First-principles data

At the r²SCAN level, cubic Ba$_2$GdReO$_6$ [Fm$\bar{3}$m] shows a magnetic moment per atom of 0.5 μ_B/atom.
At the perturbation theory (r²SCAN) level, monoclinic AgZn$_2$GaSe$_2$S$_2$ [Cm] shows an ε$_∞$ used in AMSET of 6.6.
According to r²SCAN, In4S3 [Pnnm] (temperature: 600, carriers: holes, doping: 19) has a second-best-axis μ$_p$ at 600 K computed with AMSET of 15 cm²/Vs, a polar optical phonon (POP) fraction of intrinsic hole scattering at 600 K of 93 %, an inverse hole lifetime due to polar phonons in the impurity-free crystal at 600 K of 193.9 per ps, a hole drift mobility μ computed using AMSET at a carrier density of 10¹⁹ cm⁻³ and 600 K of 17 cm²/Vs, a p-type conductivity at p = 10¹⁹ cm⁻³ and 600 K (AMSET) of 27 S/cm and a p-type PF_max (AMSET, best axis, 600 K) of 6.1 μW/(cm K²).
At the r²SCAN+U level, monoclinic NaTi(HPO$_4$)(PO$_4$) [Pc] shows an enthalpy of formation of -2.5 eV atom⁻¹.
According to r²SCAN+rVV10, the (011) surface of K5AsS4Br2 [Amm2] has a surface formation energy of 0.2 J m-2.
According to strained cells' stresses (r²SCAN), rhombohedral TlBiS$_2$ [R$\bar{3}$m] has a longitudinal elastic stiffness given to AMSET of 77 GPa.
At the an independent-particle absorption spectrum (r²SCAN+U, shifted to HSE06's gap) level, rhombohedral MgNi$_4$O$_8$ [R$\bar{3}$m] (gap: HSE06, wavelength: 496, thickness: 200) shows a calculated blueshift of the optical absorption onset from the electronic band gap of 0.57 eV, a refractive index at a wavelength of 496 nm of 3.07 and a refractive-index anisotropy at 496 nm of 0.635.
At the r²SCAN+rVV10 level, trigonal ordered ZnTe$_{0.5}$Se$_{0.5}$ [P3m1] shows an enthalpy of formation of -0.6 eV atom⁻¹.